Calculated properties

Calculations on Cu3AsO4 (I-42m) with HSE06 with spin–orbit coupling yield a smallest eigenvalue of the electron effective-mass tensor of 0.30 m_e, a largest principal electron effective mass of 0.35 m_e, a density-of-states mass of conduction electrons of 0.30 m_e, a conduction-band effective DOS at room temperature of 4.1e+18 per cm³, a hole effective mass m_h* of 3.8 m_e and a minimum hole effective mass over all directions of 3.2 m_e.
Calculations on Y2Rh3Ge (P63/mmc) with DFT-r2SCAN yield a density of states at the Fermi level of 0.67 per eV per atom.
With DFT-r2SCAN, we obtain for ScZr5 (Cmmm) an average Sc Bader charge of 1.16 e and an average Zr Bader charge of -0.22 e.
With r²SCAN+U+rVV10, we obtain for VSbF2 (C2/m) an EFG tensor eigenvalue V_zz for V of 1.51 ×10²¹ V/m², an EFG asymmetry parameter η at the V site of 0.04, an absolute value of eQV_zz/h at the vanadium nucleus of 1.90 MHz, a highest-frequency V NQR line of 0.407 MHz, an EFG tensor eigenvalue V_zz for Sb of -17.6 ×10²¹ V/m² and an EFG asymmetry parameter η at the Sb site of 0.13.